First-principles data

At the optB88-vdW on rev-vdW-DF2 geometries level, an ordered monolayer of the phosphonic acid C11H23O3P (R-PO(OH)2 → RPO3H* + ½ H2, R = undec-10-enyl) on clean Pt(111) (remark: this kind of calculation missed its lab check; at one density or more, includes a rearrangement of the surface) shows a packing density with the lowest energy per molecule (out of 3.75, 4.28 and 5) of 5.00 molecules/nm².
According to optB88-vdW on rev-vdW-DF2 geometries, an ordered monolayer of the phosphonic acid C12H27O3P (R-PO(OH)2 → RPO3* + H2, R = dodecyl) on clean Ir(111) (remark: this kind of calculation missed its lab check) has a packing density with the lowest energy per molecule (out of 3.93, 4.49 and 5.24) of 4.49 molecules/nm².
According to optB88-vdW on rev-vdW-DF2 geometries, an ordered monolayer of the silanetriol C12H25F3O3Si (O-H* + R-Si(OH)3 → O-Si(OH)2R* + H2O, R = 12,12,12-trifluorododecyl) on 4H-SiC(0001):OH, with a 1:1 ratio of OH to top-layer Si atoms (remark: this kind of calculation missed its lab check; on the hexagonally stacked one of this polytype's two terraces; the silanes aren't cross-linked) has a packing density with the lowest energy per molecule (out of 3.49, 4.07 and 4.88) of 3.49 molecules/nm².
According to BEEF-vdW on rev-vdW-DF2 geometries, an ordered monolayer of the sulfonic acid C12H26O3S (R-SO3H → RSO3* + ½ H2, R = dodecyl) on bare RuAl(110) (remark: this kind of calculation missed its lab check; r2SCAN+rVV10's magnetism here may be an artefact) has a packing density with the lowest energy per molecule (out of 3.19 and 3.99) of 3.19 molecules/nm².
According to optB88-vdW on rev-vdW-DF2 geometries, an ordered monolayer of the phosphonic acid C11H25O4P (R-PO(OH)2 → RPO3H* + ½ H2, R = 11-hydroxyundecyl) on bare Rh(111) (remark: this kind of calculation missed its lab check) has a packing density with the lowest energy per molecule (out of 3.22, 4.02 and 4.6) of 4.02 molecules/nm².
According to r2SCAN+rVV10 on rev-vdW-DF2 geometries, an ordered monolayer of the alcohol C4H10O (R-OH → RO* + H*, R = butyl, H* on a surface anion) on bare rutile TiO2(110) (remark: this kind of calculation missed its lab check; sensitive to the slab's thickness; at one density or more, not every molecule is bonded to the surface; at one density or more, protons moved, so the layer isn't quite the equation's product) has a packing density with the lowest energy per molecule (out of 2.61, 3.49 and 5.23) of 3.49 molecules/nm².
According to optB88-vdW on rev-vdW-DF2 geometries, an ordered monolayer of the carboxylic acid C5H10O2 (R-COOH → RCOO* + ½ H2, R = butyl) on bare Al(111) (remark: this kind of calculation missed its lab check) has a packing density with the lowest energy per molecule (out of 3.63, 4.15 and 4.84) of 3.63 molecules/nm².
According to BEEF-vdW on rev-vdW-DF2 geometries, an ordered monolayer of the alkyne C20H38 (Si-H* + R-C≡CH → Si-CH=CHR*, R = octadecyl) on Si(110), with one H on each top Si atom (remark: this kind of calculation missed its lab check) has a packing density with the lowest energy per molecule (out of 3.19 and 4.79) of 3.19 molecules/nm².
At the rev-vdW-DF2 level, an ordered monolayer of the carboxylic acid C7HF5O2 (R-COOH → RCOO* + H*, R = pentafluorophenyl, H* on a surface anion) on bare (001)-oriented monoclinic WO3 surface (remark: this kind of calculation missed its lab check; at one density or more, protons moved, so the layer isn't quite the equation's product) shows a packing density with the lowest energy per molecule (out of 1.84 and 3.69) of 1.84 molecules/nm².
At the BEEF-vdW on rev-vdW-DF2 geometries level, an ordered monolayer of the thiol C6H6S (R-SH → RS* + H*, R = phenyl, H* on a surface anion) on pristine (10-10) face of GaN (remark: this kind of calculation missed its lab check) shows a packing density with the lowest energy per molecule (out of 2.43, 3.04 and 4.06) of 2.43 molecules/nm².
According to optB88-vdW on rev-vdW-DF2 geometries, an ordered monolayer of the phosphonic acid C11H23O3P (R-PO(OH)2 → RPO3H* + ½ H2, R = undec-10-enyl) on clean Cu(100) (remark: this kind of calculation missed its lab check; at one density or more, a proton has passed between the heads, so the equation gives their average form) has a packing density with the lowest energy per molecule (out of 3.94, 4.51 and 5.26) of 4.51 molecules/nm².
According to optB88-vdW on rev-vdW-DF2 geometries, an ordered monolayer of C6H6O (R-OH → RO* + H*, R = phenyl, H* on a surface anion) on rutile SnO2, clean (110) surface (remark: this kind of calculation missed its lab check; sensitive to the slab's thickness) has a packing density with the lowest energy per molecule (out of 2.33, 3.11 and 4.66) of 2.33 molecules/nm².
According to optB88-vdW on rev-vdW-DF2 geometries, an ordered monolayer of the thiol C6H5F9S (R-SH → RS* + ½ H2, R = 1H,1H,2H,2H-perfluorohexyl) on pristine (100) face of TiN (remark: this kind of calculation missed its lab check) has a packing density with the lowest energy per molecule (out of 2.8, 3.2 and 3.74) of 3.20 molecules/nm².
At the rev-vdW-DF2 level, an ordered monolayer of the amine C18H39N (R-NH2 → RNH2*, R = octadecyl) on clean Ni(111) (remark: this kind of calculation missed its lab check) shows a packing density with the lowest energy per molecule (out of 3.85, 4.81 and 5.5) of 3.85 molecules/nm².
At the rev-vdW-DF2 level, an ordered monolayer of the amine C6H7N (R-NH2 → RNH2*, R = phenyl) on clean Ti(0001) (remark: this kind of calculation missed its lab check; r2SCAN+rVV10's magnetism here may be an artefact; at one density or more, not every molecule is bonded to the surface; at one density or more, a ring has leant over, and binds through its carbons; at one density or more, without spin, though the layer may be magnetic) shows a packing density with the lowest energy per molecule (out of 3.37, 3.85 and 4.49) of 3.37 molecules/nm².
According to rev-vdW-DF2, an ordered monolayer of the carboxylic acid C7H5F9O2 (R-COOH → RCOO* + ½ H2, R = 1H,1H,2H,2H-perfluorohexyl) on clean Ru(0001) (remark: this kind of calculation missed its lab check) has a packing density with the lowest energy per molecule (out of 2.27, 2.65 and 3.17) of 3.17 molecules/nm².